| compound | case | theory | remark | harmonic wavenumber [cm-1] |
|---|---|---|---|---|
| (101) surface of α-cristobalite SiO2 with 4.9 Q³ silanols/nm² | band of the antisymmetric Hf-N stretch of N bonded to two C and Hf (mixed with the rock of CH3 bonded to N; symmetric N-C stretch of CH3 bonded to N; one mode per cell) at the reacting site after the step La-O-H* + Hf(NMe2)4 → La-O-Hf(NMe2)3* + HNMe2 (earlier: LaCp3 binds at O-H and loses Cp as CpH, then H2O replaces the grafted group's Cp with OH, releasing CpH (twice)), 1.6 nm² cell | DFT (PBEsol) | such values missed their lab check in r2SCAN+rVV10; another conformer than in r2SCAN+rVV10; other bonds also changed, which the equation doesn't show; the product may have lower forms | 524 |